First-principles data

Within LDA on PBEsol geometries, randomly placed Zn atoms on Ir sites in Ir (space group Fm-3m) (12.0 per 100 lattice sites) is found to have a N(E_F) of 0.88 states/(eV atom).
Within LDA on PBEsol geometries, randomly placed Zr atoms on Ti sites in TiSi2 (space group Fddd, No. 70) (11.9 per 100 lattice sites, or 36% of the Ti sites) is found to have a N(E_F) of 0.38 states/(eV atom).
Within PBEsol, randomly placed Zn atoms on Al sites in ScAl3 (space group Pm-3m, No. 221) (2.9 per 100 lattice sites, or 4% of the Al sites) is found to have a N(E_F) of 0.31 states/(eV atom).
Within r2SCAN on PBEsol geometries, a-Cu2Al3 (melt-quenched) (remark: a learned potential made the glass) is found to have a DOS at the Fermi level of 0.29 states/(eV atom) and a ΔE vs. the P-3m1 crystal of 0.111 eV/atom.
amorphous Ru45W30N25 (melt-quenched) was studied in LDA on PBEsol geometries (remark: a learned potential made the glass), where its DOS at the Fermi level equals 0.65 states/(eV atom).
Within r2SCAN on PBEsol geometries, a-Ru45Al30N25 (melt-quenched) (remark: its elements have begun to separate, so it may depend on the cell's size; not fully relaxed; a learned potential made the glass) is found to have a DOS at the Fermi level of 0.51 states/(eV atom).
Within r2SCAN on PBEsol geometries, randomly placed B atoms on Si sites in CoSi (space group P2_13, No. 198) (12.0 per 100 lattice sites, or 24% of the Si sites, begun with parallel moments) (remark: this functional tends to overestimate metals' moments) is found to have a N(E_F) of 0.29 states/(eV atom).
Within PBEsol + non-self-consistent spin-orbit coupling on rescaled r2SCAN geometries, a free-standing 1.88 nm thick (101) film of Al3Hf (space group I4/mmm) (D022 structure, 21 atomic layers, both faces Al-terminated and cut 0.90 Å above the next Al layer) (remark: partly reconstructed from the ideal cut) is found to have a N(E_F) of 0.282 states/(eV atom).
Randomly placed Ar atoms on Ru sites in Ru (space group P63/mmc) (3.1 per 100 lattice sites) was studied in LDA on PBEsol geometries, where its N(E_F) equals 0.83 states/(eV atom).
Within PBEsol on rescaled r2SCAN geometries, a free-standing 0.96 nm diameter [100] nanowire of AlOs (space group Pm-3m, No. 221) (16 atoms per repeat, as Al8Os8) (remark: partly reconstructed from the ideal cut) is found to have a N(E_F) of 0.868 states/(eV atom).
Within r2SCAN, a free-standing 2.27 nm thick (110) film of RuSi (space group Pm-3m, No. 221) (11 atomic layers) is found to have a N(E_F) of 0.203 states/(eV atom).
A free-standing 0.65 nm thick (0001) film of Os (space group P6_3/mmc, No. 194) (3 atomic layers, with 7.7 N atoms/nm² adsorbed in an ordered layer on the top face) was studied in PBEsol on rescaled r2SCAN geometries, where its DOS(E_F) normalised by the number of atoms in the conductor equals 0.881 states/(eV atom).